Calculated properties

Q: What does r2SCAN give for Pt4Pd5 (#139)?
A: The colour CIELAB (L*) is 91, the colour CIELAB (a*) is -1, the colour CIELAB (b*) is 6 and the colour CIELAB (C*) is 6.

Q: What does r2SCAN give for Ta2SiH (I4/mcm)?
A: The nearest neighbours (Ta–H) is 1.96 Å and the nearest neighbours (Si–Si) is 2.60 Å.